First-principles data

According to scalar-relativistic PBE0, a pair of neutral Te and Ba atoms in vacuum (most stable electronic state found, E = 0 for the dissociated atoms) (remark: not checked against measurements) has an E_int at R = 2.4 Å of -1.604 eV and an E_int at R = 2.6 Å of -3.074 eV. At the rev-vdW-DF2//r2SCAN+rVV10 level, OsCp2 adsorbed on α-cristobalite SiO2(101) with 4.9 single silanols per nm² (not dissociated, surface concentration 0.61E14 cm-2) (remark: the same calculation in r2SCAN+rVV10 missed its lab check) shows an adsorption energy E_ads (negative = exothermic) of -0.72 eV.